Computed values

FeAl6Ge2 (space group P-62m); r²SCAN; ρ 4.24 g/cm^3; energy above the convex hull of competing phases 81 meV per atom; E_coh per atom 3.80 eV per atom; N(EF) 0.18 per eV per atom
K2GeTeO6 (space group Imma); r²SCAN; ρ 4.68 g/cm^3; E_coh per atom 4.05 eV per atom
Al2VO5 (space group C2/c); r2SCAN+U+rVV10; ρ 4.20 g/cm^3; energy above the convex hull of competing phases 37 meV per atom
Ga8As7P (space group F-43m); HSE06; ρ 5.11 g/cm^3; energy above the convex hull of competing phases 4 meV per atom
CaLaCrTiO6 (space group Pc); r2SCAN+U; ρ 5.40 g/cm^3; energy above the convex hull of competing phases 2 meV per atom
NbNi12Sb3 (space group Pmm2); r²SCAN; ρ 9.73 g/cm^3; energy above the convex hull of competing phases 42 meV per atom; E_coh per atom 4.49 eV per atom; N(EF) 0.68 per eV per atom
BaCd (space group Pm-3m); r²SCAN; ρ 5.41 g/cm^3; energy above the convex hull of competing phases -22 meV per atom; N(EF) 0.70 per eV per atom
CdCr2SeS3 (space group Imm2); r²SCAN; ρ 4.61 g/cm^3; energy above the convex hull of competing phases 8 meV per atom; E_coh per atom 3.74 eV per atom
ilmenite LiNbO3; r²SCAN; ρ 4.41 g/cm^3; energy above the convex hull of competing phases 31 meV per atom; E_coh per atom 6.07 eV per atom; vs experiment: LiNbO3 (trigonal, R3c): density 4.644 g/cm³ (293 K)
SrBiO3 (space group P21/c); r²SCAN; ρ 7.38 g/cm^3; energy above the convex hull of competing phases -4 meV per atom; E_coh per atom 4.49 eV per atom
MnTi2S6 (space group C2/m); r²SCAN; ρ 3.10 g/cm^3; energy above the convex hull of competing phases 22 meV per atom; E_coh per atom 4.61 eV per atom
Cr3AlC2 (space group P63/mmc); r²SCAN; ρ 5.26 g/cm^3; energy above the convex hull of competing phases 36 meV per atom; E_coh per atom 4.94 eV per atom; N(EF) 0.59 per eV per atom
InTe (space group Fm-3m), spin-paired calculation; r2SCAN+rVV10; ρ 6.79 g/cm^3; E_coh per atom 2.97 eV per atom; N(EF) 0.445 per eV per atom; vs experiment: InTe (tetragonal, I4/mcm): density 6.29 g/cm³
ordered Sr0.25Ca0.75O (space group Cmmm); r²SCAN; ρ 3.86 g/cm^3; energy above the convex hull of competing phases 29 meV per atom; E_coh per atom 5.55 eV per atom
ordered ThAs0.2P0.8 (space group Immm); r²SCAN; ρ 8.80 g/cm^3; energy above the convex hull of competing phases 5 meV per atom; E_coh per atom 6.32 eV per atom; N(EF) 0.61 per eV per atom
AgIn5S8 (space group Pmma), spin-paired calculation; r²SCAN; ρ 4.82 g/cm^3; E_coh per atom 3.48 eV per atom; vs experiment: Ag0.5In2.5S4 (alloy, spinel, Fd-3m): density 4.92 g/cm³ (X-ray density)